First-principles data

| Compound | Space group | Case | Theory | Remark | Magnetization M [Bohr magnetons per atom] | lab value |
|---|---|---|---|---|---|---|
| rhombohedral Mn2O3 (manganese(III) oxide) | No. 148 | - | LDA | - | 1.60 | - |
| L12 FePd3 | - | at 7.5 GPa | r2SCAN | - | 1.10 | FePd3 (Cu3Au type, Pm-3m) at ambient pressure: saturation moment per atom = 1.06 μB (300 K) |
| cubic MoFe3Te4 | No. 215 | - | PBEsol | - | 0.98 | - |
| rhombohedral BiVH6 | No. 148 | - | LDA+U | - | 0.25 | - |
| trigonal Ba3Ta2CrO9 | No. 164 | -2% uniaxial strain along [0001] | r²SCAN+rVV10 | - | 0.13 | - |
| orthorhombic Fe3Ni | No. 71 | at 8 GPa | SOGGA | - | 1.99 | - |
| monoclinic Na3CrH6 | No. 12 | -0.5% biaxial strain in the (001) plane | HSE06 | - | 0.30 | - |
| monoclinic Fe5Ga | No. 12 | spins ferromagnetic | LDA | - | 1.61 | - |
| tetragonal Y2TiNiSi2 | No. 115 | - | r2SCAN | - | 0.30 | - |
| orthorhombic IrCr2SbO8 | No. 65 | +1.5% uniaxial strain along [001] | HSE06 | doubtful | 0.33 | - |
| monoclinic Ba2MnP2O8 | No. 12 | - | HSE06 | - | 0.38 | - |
| Co7Pd | P-6m2 | +0.5% biaxial strain in the (10-10) plane | PBEsol | - | 1.47 | - |
| orthorhombic Ce2Cu2Cd | No. 71 | - | PBEsol | - | 0.30 | - |
| orthorhombic Mn2Fe3Pt2Ni | No. 25 | at 3 GPa | PBEsol | not the ground state; doubtful: it relaxed to a cell whose proportions differ from the given one's by over 8% | 0.88 | - |
| hexagonal YRu2Hg3 | No. 191 | - | PBEsol | - | 0.25 | - |
| tetragonal Rb3MnO4 | No. 121 | - | DD-r²SCANH | - | 0.25 | - |